Calculated properties

formula	system	theory	remark	result
adsorbate-free monoclinic HfO2(-111)	one impact of a neutral 5 eV O atom, incident along the normal, aimed at a point 0.1 Å from the highest Hf atom, on a line that passes 1.69 Å from O at the top and 0.10 Å from Hf 0.9 Å below the top, slab at 0 K, at the moment of the greatest force on the projectile	r2SCAN molecular dynamics	the total energy wasn't well conserved; one trajectory, not a mean	kinetic energy of the projectile 0.45 eV
180° ferroelectric domain wall lying in the (31-40) plane of wurtzite AlP	an IDB* broken by a kink at every 3.5 cells, which steps forward by shifting these kinks along, with both directions across the polar axis strained by +3%	r2SCAN+rVV10	not checked against measurements	domain wall energy 190.7 mJ/m²; domain-wall motion barrier per unit wall area 104.4 mJ/m²; critical electric field for barrier-free rigid-wall translation at 0 K 26 MV/cm; ΔP across the domain wall 173.4 μC cm⁻²
WF6 + SiH2Cl2 → WHF5 + SiHCl2F (gas-phase ligand exchange)	-	transition-state theory with Eckart tunneling on ωB97M-V//ωB97X-D3(BJ)	not checked against measurements	common logarithm of the high-pressure limiting rate coefficient in cm³ molecule⁻¹ s⁻¹ at 100 °C -29.5; common logarithm of the high-pressure limiting rate coefficient in cm³ molecule⁻¹ s⁻¹ at 200 °C -26.4; common logarithm of the high-pressure limiting rate coefficient in cm³ molecule⁻¹ s⁻¹ at 300 °C -24.3; common logarithm of the high-pressure limiting rate coefficient in cm³ molecule⁻¹ s⁻¹ at 400 °C -22.8
(Mg, Zr)-codoped w-GaN with Mg on 8.33% and Zr on 8.33% of cation sites	(0001) film, -2% epitaxial strain, one Ga40Mg4Zr4N48 SQS supercell	r2SCAN+rVV10	-	effective CN of N 3.9; average bond distance of N to its bonded neighbors 1.948 Å